We ran r²SCAN on a (11-20) slab of ScVB4 (P6/mmm, hexagonal) (9.1 Å thick film) and found that its workfunction is 4.57 eV.
We ran r2SCAN+D4 on a (100) slab of orthorhombic silver indium disulfide (3.5 Å thick film) and found that its electron affinity χ is 3.57 eV.
We ran optB88-vdW on In2Pd4SnSbBi2 (Cm, monoclinic) and found that its theoretical electronic band gap is 0.00 eV.
We ran r²SCAN on Hf2TaWSi2 (Pmn2_1, orthorhombic) and found that its ΔH_f is -0.74 eV/atom.
When the (10-10) surface of Ga2AlSb3 (P63mc) (7.5 Å film) is calculated with PET-MAD-S 1.6 (machine-learned potential), the surface energy γ is 0.52 J m⁻².
When Lu2VBiO8 (I-4, tetragonal) is calculated with r2SCAN+rVV10 (remark: doubtful: it includes the strain energy of another functional's geometry), the ΔH_f is -2.77 eV/atom.
We ran SevenNet-0 (machine-learned potential) on InAl8 (I4/mmm, tetragonal) (remark: without LO-TO splitting) and found that its ω_max(Γ) is 241 cm-1.
When a Sn-on-Ti substitution in α-dititanium trioxide (substitution level 1/16) is calculated with EV93 (remark: doubtful: the average over energy may be far from the value at the Fermi level itself, and can even change the other way), the density of states N(E) averaged over approximately E_F ± 0.4 eV is 0.501 states/eV per atom.
When a Ge-on-Nb substitution (6-fold site) in Nb3B2 (P4/mbm, tetragonal) (substitution level 1/18) is calculated with r²SCAN, the density of states N(E) averaged over approximately E_F ± 0.4 eV is 0.319 states/eV per atom.
We ran r²SCAN on a neutral Te-on-Se antisite in Cd2ZnSeTe2 (I-4m2) (30-atom cell, from the pure elements) and found that its energy of formation is 0.41 eV.
When MnFe2Ni (I4/mmm, tetragonal) is calculated with MEAM (force field), the volume per atom is 11.8 A^3/atom.
When a neutral Ga-on-Nb antisite defect in ordered NbGa1.5Al1.5 (P-4m2, tetragonal) (32-atom supercell, referenced to the pure elements) is calculated with HSE (remark: doubtful: it includes the strain energy of another functional's geometry), the energy of formation is 3.69 eV.
When a neutral Mn-on-Rh antisite in LaMnRhGe2 (I-4m2) (30-atom cell) is calculated with GGA-PBEsol, the density of states N(E) averaged over approximately E_F ± 0.4 eV is 0.631 states/eV per atom, the spin polarization around the Fermi energy is -3.70 %, the total spin moment m_s of the cell is 0.471 μ_B and the largest local spin magnetic moment μ_spin is 2.667 μ_B.
We ran GGA-PBEsol on Ca2CdSb2 (Pnma) and found that its ΔH_f is -0.81 eV/atom.
When MgY2Te4 (C2/m) is calculated with GGA-PBEsol, the v_t (polycrystal) is 1.955 km/s and the Debye temperature (elastic) is 205.8 K.
We ran PBEsol+DMFT on a (001) slab of NiFe2Se4 (C2/m, monoclinic) (5.2 Å thick film) and found that its theoretical electronic band gap is 0.00 eV.
When Fe2NiGa (P4/mmm, tetragonal) is calculated with HSE (remark: doubtful), the ΔH_f is -0.24 eV/atom.
When an isolated sheet of CrAlSe3 (P2_1/m, monoclinic) (2L) is calculated with TASK, the electron affinity χ is 5.15 eV.
When the (100) surface of ZrTaW2C4 (P21/m) (11.9 Å film) is calculated with r²SCAN, the mean nearest-neighbour distance is 2.096 Å, the separation of the film's two opposite outermost atomic planes is 10.89 Å and the minimum atomic pair distance r_min is 1.931 Å.
When a neutral Ga vacancy (site 3 of 3) in InGa6P7 (Imm2) (28-atom cell, from the pure elements) is calculated with PET-OMat-S (machine-learned potential), the energy of formation is 4.06 eV.
When a (100) slab of Ga2STe2 (Imm2, orthorhombic) (10.3 Å thick film) is calculated with HSE, the IP is 5.92 eV.
When a neutral O interstitial in Y8As4PSe3 (R-3m) (32-atom cell) is calculated with HSE, the density of states N(E) averaged over approximately E_F ± 0.4 eV is 0.200 states/eV per atom.
We ran optB86b-vdW on the neutral Ti vacancy in Ti4PdS8 (F-43m, cubic) (52-atom supercell, referenced to the pure elements) (remark: doubtful: it includes the strain energy of another functional's geometry) and found that its energy of formation is 5.18 eV.
When Ga substituting for Zn (site 1 of 3) in Ba2MgAg3Zn4 (C222) (1 in 12) is calculated with PET-OMAD-S (machine-learned potential), the substitutional energy is -0.30 eV.
We ran GGA-PBEsol on a film, in (110) orientation, of CrMnIrSi (thickness t ≈ 8 Å) (remark: doubtful) and found that its net magnetization is 0.28 μB/atom.
When Co2Ni2CuRu2 (Pm, monoclinic) is calculated with r²SCAN (remark: doubtful), the volume per atom is 11.9 A^3/atom.
When the (11-20) surface of Ru5RhPt2 (P3m1) (5.4 Å film) is calculated with r2SCAN+SOC, the workfunction is 4.72 eV.
We ran r²SCAN on a (11-20) slab of HfTiNbN3 (P3m1, trigonal) (7.7 Å thick film) and found that its surface energy γ is 2.63 J m⁻².
We ran BEEF-vdW on the neutral N vacancy (site 1 of 2) in Zr4InN3 (P6_3/mmc, hexagonal) (48-atom supercell, referenced to the pure elements) (remark: doubtful: it includes the strain energy of another functional's geometry) and found that its energy of formation is 3.27 eV.
When PtCoCu2Al4 (I4/mmm, tetragonal) is calculated with PET-OMat-S (machine-learned potential), the volume per atom is 13.3 A^3/atom.
We ran GGA-PBEsol on Hf2Zr2S3O3 (Cm, monoclinic) and found that its volume per atom is 15.5 A^3/atom.
When a (11-20) film of Rh2CoAl (about 8 Å thick, with Ga for the outermost Al) is calculated with GGA-PBEsol, the mean nearest-neighbour distance is 2.425 Å, the vertical distance between the top and bottom atoms is 7.194 Å and the substituent–host nearest-neighbor distance in the film is 2.434 Å.